DFT results

Experiment gives LiGaO2 (orthorhombic, class 2mm, Pna21) a density of 4.19 g/cm³. Calculations on alpha-LiGaO2 in R-3m with r2SCAN yield a shear modulus of 87.7 GPa, a Young's modulus of 218 GPa, a Poisson ratio of 0.24, a density of 5.13 g/cm³, a hydrostatic bulk modulus of 135 GPa and a universal anisotropy index of 1.5.
Experiment gives MoO3 (molybdite, orthorhombic, Pnma) a density of 4.692 g/cm³ (294 K). With r2SCAN, we obtain for beta-MoO3 in P21/c a shear modulus of 39.7 GPa, a Young's modulus of 84.5 GPa, a Poisson ratio of 0.06, a density of 4.39 g/cm³, a hydrostatic bulk modulus of 24.8 GPa and a universal anisotropy index of 2.0.